Calculated properties

crystal & space group & theory & calculated band gap [eV] \\
\hline
TiVRu4Ni2 & Cmmm & DFT (r2SCAN) & 0.00 \\